Simulation summary

SnZrSe4 in I-4 / PET-OMAD-S (machine-learned potential) / elastic constant C44 8.91 GPa / Poisson's ratio (Hill average) 0.334 / longitudinal speed of sound in a polycrystal 1.857 km/s / transverse speed of sound in a polycrystal 0.927 km/s / elastic Debye temperature 99.30 K
ZrRuN in P4/nmm / HSEsol / calculated band gap 0.00 eV
GeSi3 in P-4m2 / PBE / calculated smallest direct gap 0.684 eV
AlBN2 in R3m, +1.5% biaxial strain in the (0001) plane / MS2 / volume 8.3 Å³ per atom
Zr3CN2 in I4/mmm / PBEsol / volume 12.1 Å³ per atom
AlB2-type hafnium diboride in P6/mmm, at 2.5 GPa / PBEsol / resistivity times mean free path, ρλ (along c) 23.23 10⁻¹⁶ Ω m²
B6P (boron subphosphide) in R-3m / revPBE / calculated smallest direct gap 2.515 eV
KTcSe4 in I4_1/a / PBEsol (remark: without LO-TO splitting) / highest zone-center phonon frequency 340 cm⁻¹
AlBNP in R3m, +4.5% shear strain between [1-100] and [0001] / PBE+D3(BJ) / bulk modulus 172 GPa
LuNiSb in F-43m, on the lattice of ScNiSb / rSCAN / largest spin moment on one atom 0.000 μB
MoCo2Ag in P4/mmm / LDA / density of states within about 0.2 eV of the Fermi level 1.269 states/eV per atom / mean Fermi velocity 2.336 10⁵ m/s
fcc zirconium / PBEsol / density 6.818 g/cm³ / mean distance to the nearest neighbour 3.156 Å / lattice constant a 4.463 Å / shortest distance from Zr to another atom 3.156 Å [expt.: Zr (P63/mmc): density = 6.44 g/cm³ (298 K)]